Calculated properties

According to ωB97M-V/SMD//B3LYP-D4 with no outer waters, aqueous [Au(SO4)(OH)]²⁻ (linear, singlet, ligand bound by 1 sulfuryl O; ligand, in any protonation state: sulfate) has a Wiberg bond order from Au to the ligand's sulfuryl O of 0.33 and a Wiberg bond order from Au to hydroxide of 0.45.
According to r2SCAN, scandium-site iridium (Ir_Sc) in ordered Sc₀.₁₂₅Al₀.₈₇₅N (Cm) (an ordered alloy) has a distance from the Ir atom to its nearest neighbour, N (charge -2) of 2.02 Å, a displacement of the Ir atom from the lattice site (charge -2) of 0.58 Å, a distance from the Ir atom to its nearest neighbour, N (charge -3) of 2.07 Å, a displacement of the Ir atom from the lattice site (charge -3) of 0.63 Å, a distance from the Ir atom to its nearest neighbour, N (charge -4) of 2.15 Å and a displacement of the Ir atom from the lattice site (charge -4) of 0.65 Å.
At the r²SCAN ΔSCF on HSE06 geometries level, a Si atom (bonded to 1 F at 1.60 Å, 1 O at 1.63 Å and 2 Si at 2.33 Å; bonded to the added F; 0.6 Å into the Si from the Si/SiO2 interface at the channel's upper face) at a Si dangling bond (backed by two Si and one O) with added F (charge 0; 0.1 Å into the amorphous SiO2 from the Si/SiO2 interface at the channel's upper face) in a stack of Si(001) with a SiO₂ interlayer under HfO₂ (model 2) (remark: atoms' shifts narrowly missed their lab check; one small model of the interface; the frozen core made Si's shifts 12% too large in test molecules) shows a core-level Si 2p binding-energy shift (relative to the mean line inside the Si without the defect) of 2.02 eV.
According to RPBE on rescaled rev-vdW-DF2 geometries, I_Ni in FM Ni(100) (site depth 3.4 Å) (remark: the same calculation in rev-vdW-DF2 missed its lab check on pure metals) has a substitution energy (I taken from gaseous HI minus ½ H2, Ni returned to ferromagnetic solid Ni) of 2.68 eV and a segregation energy (from the like site 5.2 Å deep, negative if this site is favored) of 0.01 eV.
At the r²SCAN ΔSCF on HSE06 geometries level, an Al atom (bonded to 5 O at 1.80 to 1.99 Å; 3.2 Å from the defect's centre; 0.1 Å into the amorphous InGa3Zn2O8 from the interface) at an O vacancy with added S (charge +2; 1.4 Å into the amorphous InGa3Zn2O8 from the interface) in a stack of a-Al₂O₃/a-InGa₃Zn₂O₈ stack (remark: atoms' shifts narrowly missed their lab check; one small model of the interface; includes a wider rearrangement of the stack; an unsure alignment; atoms move off their sites; the frozen core made Al's shifts 12% off in test molecules) shows a core-level Al 2p binding-energy shift (relative to the same atom without the defect) of 1.10 eV.
At the r²SCAN+rVV10 level, a single Pb adatom on the Al(100) surface shows a distance to the nearest Al atom (at its lowest site) of 2.92 Å, a height above the clean surface's outermost atom (at its lowest site) of 2.08 Å and a magnitude of its Hirshfeld spin moment (at its lowest site) of 0.00 μB.
According to HSE06 on r²SCAN geometries, interstitial H at the Al core of the 30° Shockley partial in AlSb (F-43m) (Burgers vector 1/6⟨112⟩, line along ⟨110⟩, glide plane (111), core structure: glide set, with its core atoms paired along the line, one defect per 17.5 Å of line) (remark: the same calculation in r2SCAN missed its lab check in Si; includes the potential of a charged line, which depends on the cell) has a binding energy to the dislocation (positive if they attract, Fermi level 0.28 eV above the valence band) of 1.76 eV and a binding energy to the dislocation (positive if they attract, Fermi level 1.35 eV above the valence band) of 0.43 eV.
At the PBEsol on HSE06 geometries level, the gallium-tungsten pair (Ga_Hf–W_Hf) in ordered Hf₀.₅Zr₀.₅O₂ (Pc) (polar orthorhombic phase, Hf and Zr in alternate (001) planes, charge -2, spin 3/2, about C1 symmetry, nucleus: O with 1 Zr at 2.11 Å, 1 Hf at 2.12 Å and 1 W at 2.12 Å, 2.12 Å from the atom with the most spin) (remark: the sign means little, as η is near 1) shows a quadrupole coupling eQVzz/h of ¹⁷O of 1.90 MHz.
At the r2SCAN level, Ti at the Σ = 17 (410)[001] symmetric tilt boundary in face-centered cubic Cu (substituting for Cu, 1.26 solute atoms per nm²) shows a shortest Ti-Cu distance of 2.65 Å, a Bader charge of the Ti solute of 1.44 e and an expansion normal to the boundary, relative to the clean one of 0.02 Å.
At the r²SCAN+rVV10//rev-vdW-DF2 level, the step in which adsorbed HfNF₂ and adsorbed H react to give adsorbed HfNF and adsorbed HF on Hf/N-terminated HfN(100) (remark: the same calculation in rev-vdW-DF2 missed its lab check; freeing the products takes more than this barrier; the path's real top is probably higher; a lower minimum lies just before the saddle; only an estimate, as no saddle converged; a reactant or product has no intact minimum) shows an activation barrier from the separately adsorbed reactants of 2.84 eV.
According to r2SCAN, Si on Hf's site next to W on Hf's site in monoclinic HfO2 (P21/c) (net spin 0 μB at charge +2 and 1 μB at charge +1) has a mass-weighted displacement ΔQ between the charge states (+2/+1) of 1.50 amu^½ Å and a largest displacement of an atom between the charge states (+2/+1) of 0.10 Å.
At the r²SCAN-D4//ωB97X-D3(BJ) level, the product-side complex on the gas-phase ligand-exchange pathway from TaH₂F₃ + AlH₃ to TaH₃F₂ + AlH₂F (singlet) (remark: not checked against measurements) shows an enthalpy at 298 K relative to the separated reactants of -146.4 kJ/mol.
At the r2SCAN level, Y₂O₃ (Ia3̄) (bixbyite-type structure, in tension along [110], other stresses relaxed) shows a strain energy (at 15% tensile strain) of 143.2 meV/atom, a strain energy (at 17.5% tensile strain) of 183.2 meV/atom and a strain energy (at 20% tensile strain) of 222.4 meV/atom.
According to r²SCAN + one-dimensional multiphonon theory with HSE06 coupling, Ni on Ti's site in anatase TiO2 (I41/amd) (net spin 0 μB at charge 0 and 1 μB at charge -1) (remark: the same atoms are lower as another defect; other routes probably dominate; such values missed their lab check badly, and real capture can be far faster) has a direct multiphonon capture cross-section at 300 K (electron capture at charge 0) of 1.5e-21 cm².
According to HISS, defect complex of an oxygen vacancy and an added fluorine atom near the a-Al₂O₃/a-SiO₂ heterointerface (0.5 Å into the amorphous Al2O3 from interface 2) (remark: one site in one model; includes a wider rearrangement of the stack; a lower structure may be missing; not checked against measurements) has a binding energy (positive if bound) relative to a free F atom (Fermi level at the VBM of amorphous Al2O3) of 2.95 eV and a binding energy (positive if bound) relative to a free F atom (Fermi level at mid-gap of amorphous Al2O3) of 6.20 eV.
At the PBE0-D3(BJ) on r²SCAN+rVV10 geometries level, one He atom in LaAlO₃ with an amorphous structure (remark: not checked against measurements; a learned potential made the glass; in some cells a lower site may be missing) shows a solution energy at the lowest site (from the free gas, negative if bound, median over 5 cells) of 0.17 eV.